First-principles data

formula  symmetry  theory  result
orthorhombic AgMnSnS4  Imma  r2SCAN  root-mean-square displacement of tin atoms along a at 298 K 0.103 Å; rms displacement u_rms of Sn along [010] at T = 298 K 0.085 Å; root mean square atomic displacement (Sn, ∥ c, 298 K) 0.104 Å; root-mean-square displacement of sulfur atoms along a at 298 K 0.096 Å; rms displacement u_rms of S along [010] at T = 298 K 0.094 Å; root mean square atomic displacement (S, ∥ c, 298 K) 0.104 Å
tetragonal LaCo2Ge2  I4/mmm  r2SCAN  root mean square atomic displacement (La, ∥ c, 298 K) 0.086 Å; square root of the mean-square displacement (MSD) of La along an axis normal to c at 298 K 0.072 Å; root mean square atomic displacement (Co, ∥ c, 298 K) 0.081 Å; square root of the mean-square displacement (MSD) of Co along an axis normal to c at 298 K 0.076 Å; root mean square atomic displacement (Ge, ∥ c, 298 K) 0.084 Å; square root of the mean-square displacement (MSD) of Ge along an axis normal to c at 298 K 0.072 Å
monoclinic Zn(NO3)2·2H2O  P2_1/c  r²SCAN+rVV10  root-mean-square displacement of zinc atoms along a at 298 K 0.110 Å; rms displacement u_rms of Zn along [010] at T = 298 K 0.112 Å; root mean square atomic displacement (Zn, ∥ c, 298 K) 0.112 Å; root-mean-square displacement of nitrogen atoms along a at 298 K 0.111 Å; rms displacement u_rms of N along [010] at T = 298 K 0.113 Å; root mean square atomic displacement (N, ∥ c, 298 K) 0.105 Å
Ca2CuZn2P3  P63/mmc  r2SCAN  root mean square atomic displacement (P, ∥ c, 298 K) 0.089 Å; square root of the mean-square displacement (MSD) of P along an axis normal to c at 298 K 0.075 Å
triclinic RbBi2Br7  P-1  r²SCAN+rVV10  root-mean-square displacement of bromine atoms along a at 298 K 0.201 Å; rms displacement u_rms of Br along [010] at T = 298 K 0.211 Å; root mean square atomic displacement (Br, ∥ c, 298 K) 0.193 Å
monoclinic NaTl3Cu4Te2O12  C2/m  r2SCAN  root-mean-square displacement of copper atoms along a at 298 K 0.124 Å; rms displacement u_rms of Cu along [010] at T = 298 K 0.086 Å; root mean square atomic displacement (Cu, ∥ c, 298 K) 0.078 Å; root-mean-square displacement of tellurium atoms along a at 298 K 0.097 Å; rms displacement u_rms of Te along [010] at T = 298 K 0.075 Å; root mean square atomic displacement (Te, ∥ c, 298 K) 0.064 Å
Sr2GdSbO6  P21/c  r2SCAN  root-mean-square displacement of strontium atoms along a at 298 K 0.085 Å; rms displacement u_rms of Sr along [010] at T = 298 K 0.087 Å; root mean square atomic displacement (Sr, ∥ c, 298 K) 0.086 Å; root-mean-square displacement of gadolinium atoms along a at 298 K 0.063 Å; rms displacement u_rms of Gd along [010] at T = 298 K 0.062 Å; root mean square atomic displacement (Gd, ∥ c, 298 K) 0.064 Å
Hf3ZrO8  P-1  r2SCAN  root-mean-square displacement of hafnium atoms along a at 298 K 0.053 Å; rms displacement u_rms of Hf along [010] at T = 298 K 0.052 Å; root mean square atomic displacement (Hf, ∥ c, 298 K) 0.051 Å; root-mean-square displacement of zirconium atoms along a at 298 K 0.054 Å; rms displacement u_rms of Zr along [010] at T = 298 K 0.053 Å; root mean square atomic displacement (Zr, ∥ c, 298 K) 0.052 Å